Compound	Symmetry	System	Method	Remark	Maximum S²σ/τ at room temperature [×10¹⁰ W/(m K² s)]	Maximum S²σ/τ at 600 K [×10¹⁰ W/(m K² s)]	Maximum S²σ/τ at 900 K [×10¹⁰ W/(m K² s)]
Mo2Se3S	P3m1	electrons	r2SCAN + SOC	The undoped crystal's own electrons and holes change the coefficient by 10 μV/K or more up to 10¹⁹ per cm³ at 900 K, and the second set's often at heavier doping and lower temperature too. Those values hang on the gap, and on giving electrons and holes the same relaxation time. r2SCAN usually makes a gap too narrow. HSE06 gives these bands a gap of 1.19 eV	17	44	61
Li4(OH)3Cl	P21/m	holes	r2SCAN + SOC	The holes are so heavy that they may hop rather than move in bands, which the calculation assumes	6.9	9.6	9.9
rhombohedral LuSF	R-3m, #166	hole carriers	r2SCAN + SOC	-	7.6	21	35
BaSrZnP2	Cmc21	electrons	HSE06 + SOC	-	3.9	11	21